Q: What does DFT-r2SCAN give for HfMo7 (Im-3m)?
A: The density of states at the Fermi energy including spin-orbit interaction is 0.48 per eV per atom.

Task: estimate the DFT-r2SCAN result for BaNi2Ga2 (Fddd).
Answer: ε1 at 633 nm -4.5 and imaginary dielectric function ε2(633 nm) 9.0